| Compound | Symmetry | System | Functional | Result |
|---|---|---|---|---|
| Al7NiPt2Ru4 | P4mm | under 4 GPa | PET-OMat-S (machine-learned potential) | V/N 13.4 Å³ per atom |
| NbO6RuSr2 | C2/m | -2% [010] uniaxial strain | GGA-PBEsol | lattice parameter a 9.731 Å; b-axis lattice constant 5.467 Å; lattice parameter c 5.676 Å; density 6.299 g/cm3; average nearest-neighbor distance ⟨d_NN⟩ 2.096 Å; shortest Nb nearest-neighbour distance 1.968 Å |